First-principles data

When the (11-20) surface of CsNO3 in P31 (ending in O over 2 O and Cs3N3O2 and, on the other side, ending in 2 O over O and Cs3N2O) is calculated with r2SCAN meta-GGA, the mean surface energy γ is 0.17 J m⁻², the ESS − EV (filled surface states) is 0.43 eV and the mean tensile surface stress τ (in-plane average) is 0.1 N/m.
When the (110) surface of Ni5Ga3 in Cmmm (ending in Ni over Ga and, on the other side, ending in NiGa over Ni) is calculated with r2SCAN meta-GGA, the mean surface energy γ is 1.88 J m⁻² and the mean tensile surface stress τ (in-plane average) is 2.6 N/m.
We ran r2SCAN meta-GGA on the (001) face of SrAuZn₃ in I4mm, no. 107 (terminated by half a layer of Zn over 2 Zn and, on the other side, terminated by half a layer of Zn over Sr) and found that its mean surface energy γ is 0.95 J m⁻² and its mean tensile surface stress τ (in-plane average) is 0.0 N/m.
We ran r2SCAN meta-GGA on the (100) face of ScPd₂Zn₂ in C2/m, no. 12 (terminated by Sc over Pd and, on the other side, terminated by Pd over 2 Zn) and found that its mean surface energy γ is 1.40 J m⁻² and its mean tensile surface stress τ (in-plane average) is 1.0 N/m.
We ran r2SCAN meta-GGA on the (101) face of Sr₂Ti₂As₂OF₂ in I4/mmm, no. 139 (terminated by TiO over Sr and, on the other side, terminated by Sr over F) and found that its mean surface energy γ is 1.06 J m⁻² and its mean tensile surface stress τ (in-plane average) is 0.9 N/m.
When the (103) face of Ba₃Bi₂O₇ in I4/mmm, no. 139 (terminated by O over Ba and BiO and, on the other side, terminated by O over BiO) is calculated with r2SCAN meta-GGA, the mean surface energy γ is 0.76 J m⁻² and the mean tensile surface stress τ (in-plane average) is 1.1 N/m.
When the (001) face of Ag₂Mn₃V₃O₁₂ in C2/c, no. 15 (terminated by Ag over O and, on the other side, terminated by O over O and MnVO) is calculated with r2SCAN meta-GGA, the mean surface energy γ is 0.83 J m⁻² and the mean tensile surface stress τ (in-plane average) is 1.3 N/m.
We ran r2SCAN meta-GGA on the (101) face of CaMnIrGe₂ in I4̄m2, no. 119 (terminated by half a layer of Ca over Mn and, on the other side, terminated by half a layer of Ca over Ir) and found that its mean surface energy γ is 1.34 J m⁻² and its mean tensile surface stress τ (in-plane average) is 0.0 N/m.
When the (001) face of Mn₃Co₄Ge in I4/mmm, no. 139 (terminated by MnGe over 2 Co and, on the other side, terminated by 2 Co over 2 Mn) is calculated with r2SCAN meta-GGA, the mean surface energy γ is 2.00 J m⁻² and the mean tensile surface stress τ (in-plane average) is 2.3 N/m.
We ran r2SCAN meta-GGA on the (110) face of CaAu₅Zn in I4̄m2, no. 119 (terminated by half a layer of Au over AuZn and, on the other side, terminated by half a layer of Au over CaAu₂) and found that its mean surface energy γ is 0.94 J m⁻² and its mean tensile surface stress τ (in-plane average) is 1.6 N/m.
When the (100) surface of MgHfPt6 in P4/mmm (ending in MgHfPt2 over 4 Pt and, on the other side, ending in 4 Pt over MgHfPt2) is calculated with r2SCAN meta-GGA, the mean surface energy γ is 2.24 J m⁻² and the mean tensile surface stress τ (in-plane average) is 1.9 N/m.
When the (001) face of Fe₂MnAl in I4mm, no. 107 (terminated by MnAl over 2 Fe and, on the other side, terminated by 2 Fe over MnAl) is calculated with r2SCAN meta-GGA, the mean surface energy γ is 2.26 J m⁻² and the mean tensile surface stress τ (in-plane average) is 0.5 N/m.
We ran r2SCAN meta-GGA on the (001) surface of Y2AuIn in P4/mmm (ending in Y over Au and, on the other side, ending in In over Y) and found that its mean surface energy γ is 1.31 J m⁻² and its mean tensile surface stress τ (in-plane average) is 0.6 N/m.
When the (10-11) surface of Ti2SnC MAX phase in P63/mmc (ending in Sn over Ti and C and, on the other side, ending in Ti over C) is calculated with r2SCAN meta-GGA, the mean surface energy γ is 1.76 J m⁻² and the mean tensile surface stress τ (in-plane average) is 2.3 N/m.
When the (100) face of La₈Ir₅Pd in I4̄, no. 82 (terminated by IrPd over 2 La and, on the other side, terminated by 2 La over Ir) is calculated with r2SCAN meta-GGA, the mean surface energy γ is 0.97 J m⁻² and the mean tensile surface stress τ (in-plane average) is 1.0 N/m.
When the (101̄1) face of CrNb₃S₆ in P6₃22, no. 182 (terminated by Nb over S, S, Nb, S and Cr and, on the other side, terminated by S over S, Nb, S, S, Nb, S, S, Nb, S and Cr) is calculated with r2SCAN meta-GGA, the mean surface energy γ is 1.50 J m⁻² and the mean tensile surface stress τ (in-plane average) is 0.6 N/m.
We ran r2SCAN meta-GGA on the (110) surface of SrAgZn in Imm2 (ending in Sr over Ag and, on the other side, ending in Ag over Zn) and found that its mean surface energy γ is 0.76 J m⁻² and its mean tensile surface stress τ (in-plane average) is 0.5 N/m.
We ran r2SCAN meta-GGA on the (111̄) face of Li₄(O₂)₃ in Cc, no. 9 (terminated by O over LiO₂ and, on the other side, terminated by 2 O over 2 Li) and found that its mean surface energy γ is 0.34 J m⁻² and its mean tensile surface stress τ (in-plane average) is -0.3 N/m.
When the (0001) face of CaBiO₃ in R3, no. 146 (terminated by Bi over 3 O and, on the other side, terminated by Ca over 3 O) is calculated with r2SCAN meta-GGA, the mean surface energy γ is 0.95 J m⁻² and the mean tensile surface stress τ (in-plane average) is 0.5 N/m.
When the (100) face of spinel CuTi₂S₄ (terminated by Cu over Ti₂S₄ and, on the other side, terminated by Ti₂S₄ over Cu) is calculated with r2SCAN meta-GGA, the mean surface energy γ is 0.56 J m⁻² and the mean tensile surface stress τ (in-plane average) is 0.1 N/m.
When the (010) face of W₃MnB₄ in Pmm2, no. 25 (terminated by W₂B₂ over WMnB₂ and, on the other side, terminated by WMnB₂ over W₂B₂) is calculated with r2SCAN meta-GGA, the mean surface energy γ is 3.80 J m⁻² and the mean tensile surface stress τ (in-plane average) is 3.0 N/m.
We ran r2SCAN meta-GGA on the (110) face of L12 HfAl₃ (terminated by HfAl over 2 Al and, on the other side, terminated by 2 Al over HfAl) and found that its mean surface energy γ is 1.60 J m⁻² and its mean tensile surface stress τ (in-plane average) is 1.9 N/m.
We ran r²SCAN+rVV10 on the (101̄0) face of ordered Cd₀.₅Zn₀.₅Te in P3m1, no. 156 (terminated by CdTe over ZnTe and, on the other side, terminated by ZnTe over CdTe) and found that its mean surface energy γ is 0.33 J m⁻² and its mean tensile surface stress τ (in-plane average) is 0.3 N/m.
We ran r2SCAN meta-GGA on the (100) face of Ba₄Ag₃Ga in Pmm2, no. 25 (terminated by Ba₂AgGa over Ba₂Ag₂ and, on the other side, terminated by Ba₂Ag₂ over Ba₂AgGa) and found that its mean surface energy γ is 0.53 J m⁻² and its mean tensile surface stress τ (in-plane average) is 0.3 N/m.
We ran r2SCAN meta-GGA on the (100) face of CaCu₄In in F4̄3m, no. 216 (terminated by Ca over 2 Cu and, on the other side, terminated by 2 Cu over In) and found that its mean surface energy γ is 1.25 J m⁻² and its mean tensile surface stress τ (in-plane average) is 1.7 N/m.
We ran r2SCAN meta-GGA on the (101) face of ThAu₂Si₂ in I4/mmm, no. 139 (terminated by Au over Si and, on the other side, terminated by Th over Au) and found that its mean surface energy γ is 1.20 J m⁻² and its mean tensile surface stress τ (in-plane average) is 1.5 N/m.
We ran r2SCAN meta-GGA on the (100) face of MgPt₅As in P4/mmm, no. 123 (terminated by MgPt₂ over Pt₃As and, on the other side, terminated by Pt₃As over MgPt₂) and found that its mean surface energy γ is 1.90 J m⁻² and its mean tensile surface stress τ (in-plane average) is 2.2 N/m.
When the (112̄1) face of Zr₃O in P6₃22, no. 182 (terminated by half a layer of O over 3 Zr) is calculated with r2SCAN meta-GGA, the mean surface energy γ is 1.77 J m⁻² and the mean tensile surface stress τ (in-plane average) is 1.9 N/m.
When the (010) face of Cu₃Nb(PO₄)₄ in Pm, no. 6 (terminated by 2 O over CuNbP₂O₄ and, on the other side, terminated by 2 O over Cu₂P₂O₄) is calculated with r2SCAN meta-GGA, the mean surface energy γ is 0.49 J m⁻² and the mean tensile surface stress τ (in-plane average) is 0.8 N/m.
We ran r2SCAN meta-GGA on the (001) face of Mo₂NiB₂ in Immm, no. 71 (terminated by Mo over Mo and, on the other side, terminated by NiB₂ over Mo) and found that its mean surface energy γ is 3.65 J m⁻² and its mean tensile surface stress τ (in-plane average) is 3.2 N/m.
When the (110) face of Mg₂NiIr₅B₂ in P4/mbm, no. 127 (terminated by 2 Ni over MgIr₂ and, on the other side, terminated by MgIr₂ over B) is calculated with r2SCAN meta-GGA, the mean surface energy γ is 2.20 J m⁻² and the mean tensile surface stress τ (in-plane average) is 2.7 N/m.
When the (101) face of Sr₂MgPt₄Sn₃ in P4̄m2, no. 115 (terminated by 2 Sr over PtSn and, on the other side, terminated by MgPt over PtSn) is calculated with r2SCAN meta-GGA, the mean surface energy γ is 0.92 J m⁻² and the mean tensile surface stress τ (in-plane average) is 0.5 N/m.